Calculated properties

Within r2SCAN+U, CuNiO₆Pt₂ [No. 65] is found to have an occupation n_2p per O atom of 4.9 and an occupied O 2p band center relative to the valence band maximum of -4.50 eV.

Se₂SnTeY₄ [No. 10] was studied in r2SCAN+rVV10, where its occupation n_5s per Te atom equals 1.6, its normalized first moment of the occupied Te 5s projected density of states about E_F equals -12.72 eV, its occupation n_5p per Te atom equals 4.5, its normalized first moment of the occupied Te 5p projected density of states about E_F equals -4.33 eV, its occupation n_4p per Se atom equals 4.6 and its normalized first moment of the occupied Se 4p projected density of states about E_F equals -5.02 eV.

Within r²SCAN, Mg3Ni2IrIn3 [P-62m] is found to have an occupation n_5p per In atom of 2.7 and a normalized first moment of the occupied In 5p projected density of states about E_F of -3.29 eV.

Within r²SCAN, InMg₂Sr [No. 129] is found to have an occupation n_5s per In atom of 1.6, a normalized first moment of the occupied In 5s projected density of states about E_F of -5.51 eV, an occupation n_5p per In atom of 3.7 and a normalized first moment of the occupied In 5p projected density of states about E_F of -1.57 eV.

AuNi₄Zr [No. 216] was studied in r²SCAN, where its occupation n_4d per Zr atom equals 3.2, its normalized first moment of the occupied Zr 4d projected density of states about E_F equals -2.90 eV, its occupation n_3d per Ni atom equals 8.9, its normalized first moment of the occupied Ni 3d projected density of states about E_F equals -1.89 eV, its occupation n_5d per Au atom equals 9.6 and its normalized first moment of the occupied Au 5d projected density of states about E_F equals -5.13 eV.

C₂H₈Mn₂N₂Se₂ [No. 61] was studied in r2SCAN+rVV10, where its occupation n_2p per N atom equals 4.0, its occupied N 2p band center relative to the valence band maximum equals -6.42 eV, its occupation n_1s per H atom equals 0.6, its occupied H 1s band center relative to the valence band maximum equals -6.76 eV, its occupation n_3d per Mn atom equals 5.3 and its occupied Mn 3d band center relative to the valence band maximum equals -2.34 eV.

La₂NiO₆Sn [No. 14] was studied in r2SCAN+U, where its occupation n_5s per Sn atom equals 0.6, its occupied Sn 5s band center relative to the valence band maximum equals -6.69 eV, its occupation n_5p per Sn atom equals 0.8, its occupied Sn 5p band center relative to the valence band maximum equals -4.02 eV, its occupation n_2p per O atom equals 4.9 and its occupied O 2p band center relative to the valence band maximum equals -2.27 eV.

Cu₃F₂O₆Te₂ [No. 12] was studied in r2SCAN+U+rVV10, where its occupation n_3d per Cu atom equals 9.2, its occupied Cu 3d band center relative to the valence band maximum equals -3.26 eV, its occupation n_5s per Te atom equals 1.4, its occupied Te 5s band center relative to the valence band maximum equals -8.46 eV, its occupation n_5p per Te atom equals 1.9 and its occupied Te 5p band center relative to the valence band maximum equals -4.39 eV.

Within r²SCAN, RhAg2Zn3 [Cmmm] is found to have an occupation n_4d per Rh atom of 8.8, a normalized first moment of the occupied Rh 4d projected density of states about E_F of -2.39 eV, an occupation n_4d per Ag atom of 9.9, a normalized first moment of the occupied Ag 4d projected density of states about E_F of -5.51 eV, an occupation n_3d per Zn atom of 10 and a normalized first moment of the occupied Zn 3d projected density of states about E_F of -7.66 eV.

Within r2SCAN+rVV10, C₁₄H₈Cl₄K₂O₅ [No. 15] is found to have an occupation n_3p per K atom of 6.0, an occupied K 3p band center relative to the valence band maximum of -11.45 eV, an occupation n_1s per H atom of 0.6, an occupied H 1s band center relative to the valence band maximum of -5.80 eV, an occupation n_2p per C atom of 2.6 and an occupied C 2p band center relative to the valence band maximum of -4.72 eV.

C₁₀H₁₆Ag₂Br₄N₄ [No. 14] was studied in r2SCAN+rVV10, where its occupation n_1s per H atom equals 0.7, its occupied H 1s band center relative to the valence band maximum equals -6.94 eV, its occupation n_4p per Br atom equals 5.6 and its occupied Br 4p band center relative to the valence band maximum equals -1.96 eV.

CoNi₂Pt [No. 123] was studied in r²SCAN, where its occupation n_3d per Co atom equals 7.7, its normalized first moment of the occupied Co 3d projected density of states about E_F equals -2.78 eV, its occupation n_3d per Ni atom equals 8.8, its normalized first moment of the occupied Ni 3d projected density of states about E_F equals -2.27 eV, its occupation n_5d per Pt atom equals 9.0 and its normalized first moment of the occupied Pt 5d projected density of states about E_F equals -4.12 eV.

potassium metaarsenate [No. 19] was studied in r²SCAN, where its occupation n_3p per K atom equals 6.0, its occupied K 3p band center relative to the valence band maximum equals -10.55 eV, its occupation n_4s per As atom equals 0.5, its occupied As 4s band center relative to the valence band maximum equals -7.96 eV, its occupation n_4p per As atom equals 1.3 and its occupied As 4p band center relative to the valence band maximum equals -4.23 eV.

YMg6Zr [P4/mmm] was studied in r²SCAN, where its occupation n_4d per Y atom equals 3.0, its normalized first moment of the occupied Y 4d projected density of states about E_F equals -1.11 eV, its occupation n_4d per Zr atom equals 3.8 and its normalized first moment of the occupied Zr 4d projected density of states about E_F equals -1.25 eV.

Pd₄SiSr [No. 51] was studied in r²SCAN, where its occupation n_4d per Pd atom equals 9.4, its normalized first moment of the occupied Pd 4d projected density of states about E_F equals -2.94 eV, its occupation n_3p per Si atom equals 2.7 and its normalized first moment of the occupied Si 3p projected density of states about E_F equals -4.48 eV.

Al₆Au₂Ga [No. 71] was studied in r²SCAN, where its occupation n_3p per Al atom equals 2.1 and its normalized first moment of the occupied Al 3p projected density of states about E_F equals -4.13 eV.

ordered W₀.₀₆₂₅Mo₀.₉₃₇₅ [No. 65] was studied in r²SCAN, where its occupation n_5d per W atom equals 4.8, its normalized first moment of the occupied W 5d projected density of states about E_F equals -3.05 eV, its occupation n_4d per Mo atom equals 5.1 and its normalized first moment of the occupied Mo 4d projected density of states about E_F equals -2.96 eV.

CaCl₉Cs₃Sr₂ [No. 164] was studied in r2SCAN+rVV10, where its occupation n_5p per Cs atom equals 6.0, its occupied Cs 5p band center relative to the valence band maximum equals -6.04 eV, its occupation n_3p per Cl atom equals 5.8 and its occupied Cl 3p band center relative to the valence band maximum equals -0.83 eV.

Within r2SCAN+U, BaLa3Cr3TiO12 [P2/c] is found to have an occupation n_5p per Ba atom of 5.8, an occupied Ba 5p band center relative to the valence band maximum of -11.08 eV, an occupation n_5d per La atom of 1.1, an occupied La 5d band center relative to the valence band maximum of -3.55 eV, an occupation n_4f per La atom of 0.2 and an occupied La 4f band center relative to the valence band maximum of -2.57 eV.

Within r2SCAN+rVV10, CuGdSnTe₃ [No. 63] is found to have an occupation n_5d per Gd atom of 2.1, an occupation n_4f per Gd atom of 7.1, an occupied Gd 4f band center relative to the valence band maximum of -5.46 eV, an occupation n_3d per Cu atom of 9.8, an occupied Cu 3d band center relative to the valence band maximum of -2.30 eV and an occupation n_5s per Sn atom of 1.9.

CsO₆PaW [No. 74] was studied in r²SCAN, where its occupation n_5p per Cs atom equals 6.0, its occupied Cs 5p band center relative to the valence band maximum equals -6.76 eV, its occupation n_6d per Pa atom equals 1.6, its occupied Pa 6d band center relative to the valence band maximum equals -3.02 eV, its occupation n_5f per Pa atom equals 1.5 and its occupied Pa 5f band center relative to the valence band maximum equals -1.76 eV.

Within r²SCAN, Ag2GaAl [Pmm2] is found to have an occupation n_3p per Al atom of 2.3 and a normalized first moment of the occupied Al 3p projected density of states about E_F of -4.20 eV.

Y2Ni3PtGa4 [P-4m2] was studied in r²SCAN, where its occupation n_4s per Ga atom equals 1.2, its normalized first moment of the occupied Ga 4s projected density of states about E_F equals -6.88 eV, its occupation n_4p per Ga atom equals 2.4 and its normalized first moment of the occupied Ga 4p projected density of states about E_F equals -3.10 eV.

Cu₂InO₄Sc [No. 164] was studied in r²SCAN, where its occupation n_3d per Cu atom equals 9.6, its occupied Cu 3d band center relative to the valence band maximum equals -1.22 eV, its occupation n_3d per Sc atom equals 1.2, its occupied Sc 3d band center relative to the valence band maximum equals -4.30 eV, its occupation n_5s per In atom equals 0.5 and its occupied In 5s band center relative to the valence band maximum equals -6.66 eV.